DFT results

Crystal  Case  Functional  C_Q(⁶⁹Ga) [MHz]  net spin within the atom's Voronoi cell [electrons]
wurtzite gallium nitride  manganese-hydrogen pair (Mn_Ga–H_i), charge +1, spin 2, about Cs symmetry, nucleus: Ga with 4 N at 1.94 to 1.97 Å, 3.34 Å from the atom with the most spin, mean of 2 alike  PBEsol on HSE06 geometries  6.92  0.013